Calculated properties

When rock salt AlN with In on 4.17% of the cation sites and Gd on 4.17% of the cation sites (stress-free, one quasi-random Al44In2Gd2N48 cell) is calculated with HSE06 on r²SCAN+rVV10 geometries (remark: not checked against measurements; 4f levels left out), the VBM position with the wurtzite VBM as zero, anion-aligned is 0.75 eV and the conduction band minimum relative to that of the wurtzite phase, anion-aligned is 0.76 eV. When rock salt Al0.75Sc0.25N with Mg on 2.08% of the cation sites and Zr on 2.08% of the cation sites (stress-free, one quasi-random Al34Sc12ZrMgN48 cell) is calculated with HSE06 on r²SCAN+rVV10 geometries (remark: not checked against measurements), the VBM position with the wurtzite VBM as zero, anion-aligned is 1.00 eV and the conduction band minimum relative to that of the wurtzite phase, anion-aligned is -0.99 eV. When sphalerite-type ZnS with Cd occupying 50% of the cation sublattice (cell and ions relaxed to zero stress, single Zn24Cd24S48 SQS cell) is calculated with HSE06 on r²SCAN+rVV10 geometries (remark: not checked against measurements), the VBM position with the wurtzite VBM as zero, anion-aligned is -0.02 eV and the conduction band minimum relative to that of the wurtzite phase, anion-aligned is -0.07 eV. We ran HSE06 on r²SCAN+rVV10 geometries on ZB AlN containing 8.33% magnesium and 4.17% vanadium (cation basis) (cell and ions relaxed to zero stress, single Al42Mg4V2N48 SQS cell) (remark: not checked against measurements) and found that its VBM position with the wurtzite VBM as zero, anion-aligned is 0.77 eV and its conduction band minimum relative to that of the wurtzite phase, anion-aligned is -0.30 eV. We ran HSE06 on r²SCAN+rVV10 geometries on Cd-doped layered hexagonal ZnS (8.33% of cation sites, layers held flat) (cell and ions relaxed to zero stress, single Zn44Cd4S48 SQS cell) (remark: not checked against measurements) and found that its VBM position with the wurtzite VBM as zero, anion-aligned is 0.05 eV and its conduction band minimum relative to that of the wurtzite phase, anion-aligned is -0.71 eV.